Computed values

At the optB88-vdW level, ordered CaLi₄As₀.₅P₁.₅ (Pm) (remark: doubtful: it includes the strain energy of another functional's geometry) shows a ΔH_mix relative to CaLi₄P₂ (R3̄m) and CaLi₄As₂ (R3̄m) of 2.058 meV per atom.